Calculated properties

Pt2MoV (P4/mmm) by r²SCAN -> unscreened plasma energy of free electrons 4.96 eV, least unscreened plasma energy over polarisations 4.66 eV, sunlight absorbed by an opaque piece 36 %, daylight through a 10 nm film 10 %, width of hyperbolic range 0.00 eV, mean interband ε2 from 800 to 2500 nm 42
In6Pd4La (I-42m) by r²SCAN -> unscreened plasma energy of free electrons 2.91 eV, least unscreened plasma energy over polarisations 2.54 eV, lowest plasmon 11.42 eV, plasmonic quality −ε1/ε2 at 633 nm 0.11, sunlight absorbed by an opaque piece 42 %, daylight through a 10 nm film 21 %